DFT results

formula, symmetry, case, theory, lattice contribution to the thermal conductivity along a within one grain of size 100 nm [W m-1 K-1], b-axis κph within one 100 nm crystallite [W m-1 K-1], κL along c in a single 100 nm grain [W m-1 K-1]
tetragonal Ga2NiO4, P4_122, T = 600 K, r2SCAN+U, 7.6, 7.6, 7.9
SrLaAgTe2Se, Cmcm, at 300 K, r2SCAN+rVV10, 1.4, 0.72, 0.94
orthorhombic ZrMgBa2Se5, Cmc2_1, T = 300 K, r2SCAN+rVV10, 1.4, 0.59, 0.54
tetragonal In2Nd2BaO7, P4_2/mnm, T = 300 K, r2SCAN, 2.4, 2.4, 1.7
orthorhombic Bi2MgSrBa, Cmc2_1, T = 300 K, r2SCAN+rVV10, 1.6, 0.90, 0.94
tetragonal Ga4GeSb2Se, I-42m, T = 300 K, r2SCAN+rVV10, 5.2, 5.2, 4.2
Cu2ZnSnTe2Se2, Fmm2, at 300 K, r2SCAN+rVV10, 3.8, 3.6, 2.7
orthorhombic ZnSr2SbP, Cmc2_1, T = 300 K, r2SCAN+rVV10, 2.6, 0.95, 1.3